Relaxed structures from a DFT study of SiMe3(NMe2) adsorbed on AlN(0001), with three F for every four top Al atoms

They can include metastable forms and reference structures, such as a clean host or a free molecule. Learned potentials proposed many of the starting structures, and made any amorphous part.

A slab (Al48F9H9N48), relaxed in r2SCAN+rVV10 with the first 57 atoms held:
114
Lattice="10.7517 0 0 -5.3759 9.3113 0 0 0 28" pbc="T T F"
H 1.787 0.009 5
H -0.885 1.552 5
H 1.787 3.095 5
H 7.163 3.113 5
H 4.49 4.655 5
H 1.787 6.216 5
H 7.163 6.198 5
H -0.885 7.759 5
H 1.787 9.302 5
N 7.169 0.002 6.022
N 4.48 1.552 6.022
N 9.854 1.552 6.023
N 1.793 3.105 6.023
N 7.169 3.102 6.022
N -0.896 4.656 6.022
N 4.478 4.656 6.023
N -3.583 6.209 6.022
N 1.793 6.206 6.023
N -0.898 7.759 6.023
N 4.48 7.759 6.022
N -3.583 9.309 6.023
Al 3.621 0.064 6.586
Al 0.896 1.552 6.617
Al 6.199 1.552 6.586
Al 3.621 3.04 6.586
Al -1.755 3.167 6.586
Al 0.823 4.655 6.586
Al 6.272 4.656 6.617
Al -1.755 6.144 6.586
Al 3.621 6.271 6.586
Al 0.896 7.759 6.617
Al 6.199 7.759 6.586
Al 3.621 9.248 6.586
N 3.584 0 8.481
N 8.96 0 8.481
N 0.896 1.552 8.481
N 6.272 1.552 8.481
N -1.792 3.104 8.481
N 3.584 3.104 8.481
N 0.896 4.656 8.481
N 6.272 4.656 8.481
N -1.792 6.207 8.481
N 3.584 6.207 8.481
N -4.48 7.759 8.481
N 0.896 7.759 8.481
Al 1.792 0 9.069
Al 7.168 0 9.069
Al -0.896 1.552 9.069
Al 4.48 1.552 9.069
Al 1.792 3.104 9.069
Al 7.168 3.104 9.069
Al -0.896 4.656 9.069
Al 4.48 4.656 9.069
Al -3.584 6.207 9.069
Al 1.792 6.207 9.069
Al -0.896 7.759 9.069
Al 4.48 7.759 9.069
N 7.168 0.004 10.924
N 4.494 4.627 10.939
N 1.8 6.194 10.912
N -0.9 7.761 10.917
N 4.48 1.538 10.977
N -0.898 1.57 10.976
N 1.795 3.094 10.962
N 7.193 3.115 10.961
N -0.887 4.671 10.965
N 7.139 6.219 10.954
N 4.465 7.774 10.958
N -3.597 9.301 10.973
Al 6.3 1.556 11.541
Al -1.811 6.232 11.542
Al 3.591 6.186 11.503
Al 0.898 7.747 11.484
Al 8.939 0.021 11.579
Al 0.893 1.548 11.607
Al -1.77 3.136 11.628
Al 3.583 3.097 11.578
Al 0.915 4.661 11.568
Al 6.279 4.653 11.588
Al 6.239 7.76 11.618
Al -1.802 9.275 11.572
N 3.602 6.138 13.342
N 0.918 7.714 13.296
N 6.309 1.554 13.422
N -1.838 6.291 13.39
N 8.88 0.041 13.476
N 0.896 1.548 13.483
N 3.606 3.054 13.5
N 6.282 4.647 13.459
N 0.961 4.691 13.458
N -1.784 9.251 13.475
N -1.729 3.211 13.565
N 6.157 7.764 13.553
Al 4.521 1.484 13.851
Al -0.821 4.86 14.017
Al 1.855 6.283 14.004
Al 4.295 7.737 13.993
Al -0.896 1.571 14.126
Al 1.788 3.101 14.105
Al 7.188 3.124 14.109
Al 4.5 4.646 14.062
Al 7.151 6.213 14.085
Al -0.768 7.723 14.116
Al 1.674 9.238 14.061
Al -3.602 9.301 14.127
F 2.722 7.504 15.232
F -0.194 6.248 15.264
F 0.256 9.054 15.282
F 7.01 2.88 15.74
F 4.364 4.914 15.695
F -3.321 6.115 15.72
F 9.791 1.333 15.766
F 1.681 3.267 15.751
F -3.363 9.296 15.767
